Within r²SCAN, GeVO4 [I41md] is found to have a mass density of 5.44 g/cm3, an energy above the convex hull of competing phases of 2 meV/atom and a cohesive energy (E_coh) of 5.54 eV/atom.

Within HSE06+D3, Bi2ZnTiO6 (bismuth zinc titanate) [Cm, no. 8] is found to have a net magnetization of 0.0 μ_B/atom.

LiInTiO4 [Imma, no. 74] was studied in HSE06, where its calculated smallest direct band-gap energy Eg,dir equals 4.34 eV.

Ac2Mg3P4 [P-6m2, no. 187] was studied in r2SCANh, where its E_f equals -1.2 eV/atom.